Simulation summary

- AlNO4 [#152], strained +3% in shear between [0001] and [1-100]: DFT (PBEsol) m_e* 0.55 m_e
- Bi2Te2Se [#166]: PET-OMat-S+D3(BJ) (machine-learned potential) cell volume per atom 32 A^3/atom
- AuCu2 [#139]: DFT (PBEsol) lattice constant a 3.058 Å, lattice parameter c 8.522 Å, density 13.50 g/cm³, mean nearest-neighbour distance 2.539 Å
- Pb2TiSnO6 [Amm2], +2.4% shear strain between [010] and [001]: DFT (PBEsol) (remark: doubtful: the cells may differ in a second way, such as a distortion that only some of them made, so their differences needn't come from the stated change) mean nearest-neighbour distance 2.047 Å, minimum first-shell coordination distance d_min of O 1.798 Å, longest O–neighbour distance in the first coordination sphere 2.278 Å
- HfZrTiN3 [#156], +1.5% biaxial strain parallel to (0001): DFT (PBEsol) (remark: doubtful: the k-mesh, or the interpolation on it, may be too coarse) D(E) averaged from about 0.2 eV below to about 0.2 eV above E_F 0.348 states/eV per atom
- ScAuP [#189]: PET-OMat-S (machine-learned potential) polycrystalline shear modulus in the Voigt-Reuss-Hill approximation 22.29 GPa, VRH-averaged elastic modulus E 62.51 GPa, C11 125.2 GPa, C12 104.7 GPa, C13 85.78 GPa, C33 153.8 GPa
- CdSnO3 [#12], +2.4% [010] uniaxial strain: r2SCAN meta-GGA strain energy 4.384 meV per atom, σ (uniaxial, tension positive) 4.346 GPa
- delafossite AgTaN2, -1% biaxial strain parallel to (0001): r2SCAN meta-GGA m_e* 0.36 m_e